DFT results

| Formula | Symmetry | Case | Method | Remark | Result | experiment |
|---|---|---|---|---|---|---|
| IrNi3 | R-3m | (11-20) surface, 6.5 Å film | r2SCAN+rVV10 | doubtful | vacuum work function 4.55 eV | - |
| (11-20)-oriented rhombohedral SiGe surface | R3m, rhombohedral | 6.0 Å thick hydrogen-passivated film | PBE | - | slab thickness between the outermost non-H nuclei 3.975 Å; d_min (non-H atoms only) 2.361 Å | - |
| hexagonal ZrMoS4 | P-6m2, hexagonal | substitutional Br on the S site (Br_S) (next to 3 Mo), sublattice concentration 1/16 | LAK | doubtful: it includes the strain energy of another functional's geometry | ΔE_sub 0.67 eV | - |
| SnPbGe6Te8 | Cm | - | revPBE | doubtful: it includes the strain energy of another functional's geometry | heat of formation -0.14 eV/atom | - |
| rhombohedral NiO8ICl | R3, rhombohedral | - | r2SCAN+rVV10 | - | maximum local spin moment 1.658 μB | - |
| trigonal Sn2SSe3 | P3m1, trigonal | neutral S monovacancy (V_S), 24-atom supercell, elemental reference states | r2SCAN+rVV10 | doubtful: it includes the strain energy of another functional's geometry | E_form 1.85 eV | - |
| monoclinic titanium trisulphide | P21/m, monoclinic | 2D slab, 2 ML | PBE+D3(BJ) | - | ⟨dNN⟩ 2.247 Å; vertical height h between the lowest and highest atoms 14.29 Å; mean interlayer distance 8.627 Å | - |
| (111)-oriented diamond cubic elemental silicon surface | - | 12.5 Å thick hydrogen-passivated film | PBE0@PBE | - | computed Eg^dir 3.114 eV | bulk Si (Fd-3m): smallest direct gap = 3.4 eV (300 K) |